| Compound | Space group | Functional | Mean density of states in a window of roughly ±0.4 eV centred on E$_F$ [states/eV per atom] |
|---|---|---|---|
| SnIn$_9$Mg$_2$ | P4/mmm | DFT (PBEsol) | 0.433 |